Calculations on an antiparallel SnSe2/HfSe2 heterobilayer with AbC BaC stacking (SnSe2 on top) (site letters run upward, cations lowercase and anions uppercase, layers constrained to equal in-plane lattice constants) with DFT (LDA) (remark: not checked against measurements) yield a valence band maximum relative to the vacuum above of -5.776 eV and a conduction band minimum relative to the vacuum above of -5.452 eV.
With rev-vdW-DF2, we obtain for Ni(CO)4 surface species on a NiSi2(111) slab with silicon termination a Ni-C bond length within the adsorbate of 1.81 Å and a C-O bond length within the adsorbate of 1.15 Å.
With HSE06 on r²SCAN geometries, we obtain for an O atom (bonded to 2 In and 1 Ga; 3.38 Å from the defect) at an O vacancy holding one H (charge +1; as H on metal; the missing O was bonded to 3 In and 1 Zn; nearest metals In at 1.8 Å, In at 2.5 Å, In at 2.8 Å, In at 2.9 Å and Zn at 3.0 Å) in low-density amorphous InGaZnO4 (5.53 g/cm³) (remark: such values missed their lab check; a learned potential made the glass) a quadrupole coupling C_Q of ¹⁷O of 5.84 MHz.
With rev-vdW-DF2, we obtain for the reaction Ni(CH3C(O)CHC(CH2)O)* → Ni* + CH3C(O)CHC(CH2)O* on Ni/Si-terminated NiSi(111) (remark: this method puts whole depositions too far uphill) a reaction energy (each species adsorbed separately) of -0.59 eV.
With rev-vdW-DF2//r²SCAN+rVV10, we obtain for the reaction Ti(NMe2)4 → Ti(NMe2)3* + NMe2* (Ti(NMe2)4 = tetrakis(dimethylamido)titanium) on clean ruthenium (0001) surface (1.01 nm² supercell) (remark: r2SCAN+rVV10 missed its lab check on barriers) a transition-state energy (relative to the separated reactants) of -2.31 eV.
Calculations on the gas-phase reaction BF3 + H2O → BF2(OH) + HF with CCSD(T)//PBE0-D3(BJ) (remark: not checked against measurements; the barrier from the reactants' complex may be much higher) yield an activation enthalpy at 298 K (one step, from separated reactants) of 71.0 kJ/mol.
Calculations on SiH2 adsorbed at the bare (0001) face of α-Al2O3 (intact molecule, surface coverage 0.73 nm^-2) with r²SCAN+rVV10 (remark: at best metastable, as a reacted form is lower in r2SCAN+rVV10) yield a net Bader charge on the adsorbate of 0.12 e and a vacuum level shift on adsorption of 0.14 eV.
Calculations on a substitutional Br impurity (Br_{Ge}) in α-Ge with r²SCAN with HSE06 band edges (remark: an unsure finite-size correction; spin-orbit coupling matters here, and is left out; this method missed its lab check) yield a transition level above valence band (+1/0) of 0.41 eV and a transition level below conduction band (+1/0) of 0.35 eV.
Calculations on the reaction [C5H4N]* + Ru(tmm)(CO)3 → [C5H4N]Ru(tmm)(CO)2* + CO (Ru(tmm)(CO)3 = tricarbonyl(trimethylenemethane)ruthenium) at a full inhibitor layer of pyridine (bound by pyridine → C5H4N* + H*; 3.8 per nm²), less one molecule per cell, on bare C54-TiSi2(001) slab (cell footprint 1.57 nm², gas pressure set to 10 Pa) with transition-state theory on r²SCAN+rVV10 (remark: not checked against measurements; a structure isn't fully relaxed; an upper limit; from a constrained structure, not a true saddle; the slab has a lower form; the true top may be higher; with estimated vibrations) yield a log10 of the prefactor of the reaction from the adsorbed state in s⁻¹ (250 °C) of 11.4 and a log10 of the rate constant of the reaction from the adsorbed state in s⁻¹ (250 °C) of -13.3.
Calculations on the reaction N-H* + Si2H6 → N-SiH3* + SiH4 (first ligand exchange) on β-Si3N4(0001) with 6.0 NH2 and 6.0 NH per nm² (1.50 nm² cell) with transition-state theory on HSE06-D3(BJ)//r²SCAN+rVV10 (remark: r2SCAN+rVV10 missed its lab check on barriers) yield a log10 of the rate of crossing the barrier in s⁻¹ (from the gas at 1 Torr, per free site, 100 °C) of -8.8, a log10 of the rate of crossing the barrier in s⁻¹ (from the gas at 1 Torr, per free site, 200 °C) of -6.6, a log10 of the rate of crossing the barrier in s⁻¹ (from the gas at 1 Torr, per free site, 300 °C) of -5.1, a log10 of the rate of crossing the barrier in s⁻¹ (from the gas at 1 Torr, per free site, 400 °C) of -4.0, a log10 of the rate constant of crossing the barrier in s⁻¹ (from the adsorbed state, 100 °C) of -3.1 and a log10 of the rate constant of crossing the barrier in s⁻¹ (from the adsorbed state, 200 °C) of 0.2.
With DFT-r2SCAN, we obtain for an N vacancy in the interfacial region of pseudomorphic Al0.25Ga0.75N on GaN(0001) (4.1 Å into the Al0.25Ga0.75N from interface 2, the N face, (000-1), of GaN against Al0.25Ga0.75N, at a site bonded to 1 Al + 3 Ga) (remark: one site in one model; one charge is only metastable; the same calculation in HSE06 missed its lab check) a transition level above valence band of GaN (+3/+2) of -0.13 eV, a transition level above valence band of GaN (+3/+1) of -0.14 eV, a transition level above valence band of GaN (+2/+1) of -0.15 eV, a transition level above valence band of GaN (+1/0) of 2.43 eV and a transition level above valence band of GaN (0/-1) of 2.71 eV.
With DFT (LDA), we obtain for the polar Pca2₁ phase of Hf0.5Zr0.5O2 with 12.5 cat.% Dy and compensating vacancies on 3.12% of O sites (mechanically free, single Hf14Zr14Dy4O62 SQS, monodomain, long axis as 1, polarization as 3, sign of P taken from the fluorite reference) (remark: not checked against measurements) an elastic constant C44 of 69 GPa, an elastic constant C55 of 68 GPa and an elastic constant C66 of 97 GPa.
With ωB97M-V//ωB97X-D3(BJ), we obtain for gaseous VMe (name: methylvanadium) a V 4s share of the extra electron's orbital in the relaxed anion of 68 %, a V 3d share of the extra electron's orbital in the relaxed anion of 5 %, a share of the extra electron's orbital in the relaxed anion that lies outside the free atoms' occupied shells of 21 % and a root-mean-square radius of the extra electron's orbital in the relaxed anion of 2.9 Å.
With r²SCAN + T-matrix and Boltzmann transport, we obtain for a substitutional Gd impurity at the C site (Gd_{C}) in zinc-blende SiC (defect charge +3, Gd in a relaxed off-site position, scattering by free carriers excluded, 1e20 defects per cm³) (remark: this method missed its lab check on dopants that give free carriers; the defect's scattering is probably a little low; may not be converged in the phonon mesh) a reduction of the lattice thermal conductivity at 300 K of 76 % and an added thermal resistivity at 300 K of 6.1 m K/kW.
With B3LYP-D4/C-PCM, we obtain for the second intermediate in the aqueous cleavage of the Si-H bond of SiH-H on an edge of a ten-atom cage cut from silicon and capped with H, as on a (100) face (a cluster model of silicon) by OH⁻ (3 further explicit waters, etchant at 1 mol/L, associative path; at this point: with the bond broken and a new group on the center) a Si-H distance (bond to the leaving group) of 3.399 Å, a Si-O distance (new bond) of 1.658 Å and an angle between the new bond and the bond to the leaving group of 38 degrees.
Calculations on an N atom (in C8H24N4Ta; bonded to 2 C and Ta; N-C 1.44 to 1.46 Å, N-Ta 2.04 Å) of reacted Ta(NMe2)5 (split into C8H24N4Ta (on Rh) and C2H6N (on Rh)) on adsorbate-free Rh(111) (1.01 nm⁻² coverage) with PBEsol ΔSCF on r²SCAN+rVV10 geometries (remark: its lab check passed, but had no case like this; other products may be lower) yield a core-level N 1s binding energy (from the Fermi level, calibrated to one measured line) of 398.07 eV.